Calculated properties

According to r²SCAN, the (113) facet of Al<sub>6</sub>HfLi in P4/mmm has a surface energy γ of 1.15 J m⁻².

According to RPA, on RPBE's structures, the (010) facet of MnCrZr in Pm (remark: relaxed again to a volume 9% smaller than its try's) has a CO adsorption energy (RPA) of -2.65 eV.